[DFT-r2SCAN] CaLa2ZrO6 in R3 (remark: doubtful): electron effective mass m* = 1.45 m_e
[DFT-r2SCAN] Zn4Mg2S5Se in No. 25: electron effective mass m* = 0.29 m_e
[r2SCAN+rVV10] PbSn3Cl4I4 in No. 1: electron effective mass m* = 0.45 m_e
[DFT-HSE06] ZnCu2Cl4 in No. 121: electron effective mass m* = 0.37 m_e
[DFT-PBEsol] Ga2SSe2 in No. 44: electron effective mass m* = 0.15 m_e
[DFT-HSE06] Ca2SiF8 in No. 12: electron effective mass m* = 0.57 m_e
[BEEF-vdW] Na2Mg2SbAs in P4/nmm, 2 + 2 superlattice: electron effective mass m* = 0.11 m_e
[DFT-r2SCAN] AgNaF2 in No. 194: electron effective mass m* = 0.58 m_e
[DFT (LDA)] MgHgCd2SSe3 in No. 6: electron effective mass m* = 0.06 m_e
[DFT-r2SCAN] GaRaO6I in No. 149: electron effective mass m* = 0.50 m_e
[DFT-r2SCAN] Cd4SSe2Te in No. 38: electron effective mass m* = 0.10 m_e
[r2SCAN+rVV10] HgBe4SSe4 in R3m: electron effective mass m* = 0.31 m_e
[DFT-PBEsol] Ag2BaSiSTe3 in No. 8 (remark: doubtful): electron effective mass m* = 0.45 m_e
[DFT-r2SCAN] Lu2CN2O2 in No. 194: electron effective mass m* = 0.62 m_e
[DFT-PBEsol] AgBSe2 in I-42d: electron effective mass m* = 0.37 m_e
[DFT-PBEsol] Mg6CaBa2Sb6 in No. 162: electron effective mass m* = 0.31 m_e